First-principles data

r²SCAN predicts that Er12Re5C15 in P-62m has an elastic tensor component C11 of 296 GPa, an elastic tensor component C12 of 100 GPa, an elastic tensor component C13 of 58.4 GPa, an elastic tensor component C33 of 286 GPa and an elastic tensor component C44 of 52.5 GPa.
r²SCAN predicts that AgY2La2 in I4/mmm, No. 139 has an absorptive part of the interband relative permittivity at 0.5 eV of 45, an absorptive part of the interband relative permittivity at 0.75 eV of 34, an absorptive part of the interband relative permittivity at 1 eV of 31, an absorptive part of the interband relative permittivity at 1.25 eV of 31, an absorptive part of the interband relative permittivity at 1.5 eV of 29 and an absorptive part of the interband relative permittivity at 2 eV of 19.
r²SCAN gives Au5Pd6Ni in Immm, No. 71 a volume magnetization μ_0M of 0.11 T and a Fermi-level spin polarization of -21 %.
r²SCAN predicts that sodium hexachlororhodate(III) in P-31c, No. 163 has a B/G of 2.39, a longitudinal speed of sound of 3.66 km/s, a transverse wave speed c_T of 1.90 km/s, an average speed of sound of 2.12 km/s, a Debye temperature of 219 K and a κ_L,min of 0.50 W/mK.
r²SCAN predicts that Mo2Al in P-3m1 has an Al NQCC (absolute value) of 4.87 MHz and a highest Al NQR frequency of 1.46 MHz.
r2SCAN+rVV10 predicts that Sn2LiBrCl4 in C2/m, No. 12 has a b-axis electron effective mass of 0.37 m₀, an electron effective mass along a direction 15° from [101] of 0.39 m₀ and an electron effective mass along a direction 5° from [10−1] of 1.1 m₀.
r2SCAN+rVV10 gives KCdSbTe3 in P21/m a 3p orbital population per K atom (occupied states) of 6.0, an occupied K 3p band center relative to the valence band maximum of -14.09 eV, a 4d orbital population per Cd atom (occupied states) of 10, an occupied Cd 4d band center relative to the valence band maximum of -8.51 eV, a 5s orbital population per Sb atom (occupied states) of 1.9 and an occupied Sb 5s band center relative to the valence band maximum of -8.36 eV.
r²SCAN gives AgCaAs in Pnma, No. 62 an elastic tensor component C11 of 116 GPa, an elastic tensor component C12 of 34.9 GPa, an elastic tensor component C13 of 34.9 GPa, an elastic tensor component C22 of 126 GPa, an elastic tensor component C23 of 48.8 GPa and an elastic tensor component C33 of 116 GPa.
r²SCAN predicts that Sr2SnRuO6 in Fm-3m has a ΔE_f of -2.19 eV/atom.
r²SCAN gives K2Ca3Si3O10 in P-1 an avg. Bader charge (K) of 0.84 e, an avg. Bader charge (Ca) of 1.62 e, an avg. Bader charge (Si) of 3.31 e and an avg. Bader charge (O) of -1.65 e.
r2SCAN+rVV10 predicts that TaP2Se6 in R3, No. 146 has an absorption cross section per particle volume (C_abs/V) for a small sphere immersed in water, 400 to 700 nm of 12 μm²/μm³ and an absorption cross section per particle volume (C_abs/V) for a small sphere immersed in water, 700 to 1350 nm of 2.7 μm²/μm³.
r2SCAN+rVV10 gives SnCe3K3Se8 in R-3m, No. 166 a principal EFG component V_zz at the K site of -1.37 ×10²¹ V/m², an EFG asymmetry (K) of 0.15, a K NQCC (absolute value) of 1.99 MHz, a highest K NQR frequency of 1.00 MHz, a principal EFG component V_zz at the Sn site of -1.53 ×10²¹ V/m² and an EFG asymmetry (Sn) of 0.00.
r²SCAN gives Cr2Hf2Si2C in C2/m, No. 12 a bare plasma frequency ω_pl of 3.10 eV, a square root of the mean-square Fermi velocity of 2.97 ×10⁵ m/s, a ρ·λ of 16.3 ×10⁻¹⁶ Ω m², a minimum plasma energy ħω_p of 2.68 eV, a ħω_p (max) of 3.30 eV and a resistivity–mean free path product along the best axis of 14.1 ×10⁻¹⁶ Ω m².
r²SCAN gives ZnAg2 in I4/mmm, No. 139 a ħω_p (intraband, unscreened) of 9.17 eV, a lowest bare plasma energy over all polarisations of 9.01 eV, a localized surface plasmon resonance quality factor −ε_1/ε_2 at 633 nm of 6.9, an opaque-surface solar absorptance α_sol of 12 %, a luminous transmittance T_lum for a 10 nm thin film of 51 % and a width of the hyperbolic frequency range of 0.00 eV.
r²SCAN predicts that Zr8C2N3 in C2/m, No. 12 has a reflectance (λ = 450 nm) of 43 %, a reflectance (λ = 550 nm) of 42 %, a reflectance (λ = 633 nm) of 48 % and a reflectance (λ = 650 nm) of 49 %.
r2SCAN+rVV10 predicts that SnGeS3 in P21/c has a 3p orbital population per S atom (occupied states) of 4.5 and an occupied S 3p band center relative to the valence band maximum of -3.06 eV.